Calculated properties

Crystal  Space group  Theory  Average volume per atom [Å³/atom]
BaRu2AsP  I4mm, tetragonal  DFT (r2SCAN)  20.7
PdAg2Zn6  P-62m, hexagonal  DFT (r2SCAN)  15.0
Na2PuS3  C2/m, monoclinic  DFT (r2SCAN)  23.0
CaPt3B  P4mm  DFT (r2SCAN)  15.7
ordered K0.5Na0.5AgI2  I222, orthorhombic  r²SCAN+rVV10  36.2
NaPH2  C2/c, monoclinic  DFT (r2SCAN)  15.0
Zn2WMoN4  P-6m2  DFT (r2SCAN)  9.8
Ba2InGaN  P21/m, monoclinic  r²SCAN+rVV10  29.4